We ran r2SCAN on an In atom (neighbours O at 2.14, 2.16, 2.20, 2.25 and 2.45 Å; H at 1.80 Å; nearest metal Ga at 3.10 Å; 1.8 Å from the defect) at an O vacancy holding one H (charge -1; as H on metal; the missing O was bonded to 2 In and 1 Zn; nearest metals In at 2.0 Å, In at 2.1 Å, Zn at 2.7 Å, Zn at 3.5 Å and In at 3.6 Å) in low-density amorphous InGaZnO$_4$ (5.53 g/cm³) (remark: such values missed their lab check, which had only other elements; a learned potential made the glass; it may ionize in a larger cell; metals trap two of the electrons, and in HSE06 such forms are almost never as stable as charge +1) and found that its ¹¹⁵In nuclear quadrupole coupling constant (C_Q) is -237 MHz and its EFG asymmetry parameter η is 0.58.